[PBEsol+SOC] IrNi₇ in #225: net magnetization = 0.48 μ_B/atom
[DFT-PBEsol] Ruddlesden–Popper Sr₃Ru₂O₇ in #139, under biaxial strain of +1% in the (110) plane: net magnetization = 0.23 μ_B/atom
[DFT-PBEsol] Cu₂ZnO₄ in #227: net magnetization = 0.48 μ_B/atom
[DFT (LDA)] MnCoCdSi in #99, under biaxial strain of +3.6% in the (100) plane: net magnetization = 0.63 μ_B/atom
[DFT-r2SCAN] Fe2CdSi in P4/mmm (remark: doubtful: it relaxed to a cell whose proportions differ from the given one's by over 8%): net magnetization = 1.08 μ_B/atom
[DFT-PBEsol] MnZn₃S₂Te₂ in #166: net magnetization = 0.62 μ_B/atom
[DFT (LDA)] HfZr2VTe8 in C2/m: net magnetization = 0.12 μ_B/atom
[DFT-PBEsol] Fe₄CoNi₃ in #42 (remark: not the ground state): net magnetization = 0.00 μ_B/atom
[AM05] NpNi₂Si₂ in #139: net magnetization = 0.34 μ_B/atom
[DFT-r2SCAN] NdGa2Sb in P4/mmm: net magnetization = 0.81 μ_B/atom
[TPSS] CsMnFeO₆ in #163 (remark: not the ground state): net magnetization = 0.42 μ_B/atom
[DFT-PBEsol] CoCrRhSe₄ in #8, 120° magnetic spiral: net magnetization = 0.00 μ_B/atom
[AM05] BaNi₄InO₇ in #216, ↑↑↓↓: net magnetization = 0.00 μ_B/atom
[HISS] FeCo₄Pt in #191 (remark: doubtful: the run may have ended in a false, metastable or unconverged electronic or spin state): net magnetization = 1.84 μ_B/atom
[r2SCAN+SOC] Zr₃VCN₃ in #123 (remark: not the ground state): net magnetization = 0.24 μ_B/atom
[DFT-PBEsol] Lu₃FeO₆ in #36, using the La₃FeO₆ cell parameters: net magnetization = 0.50 μ_B/atom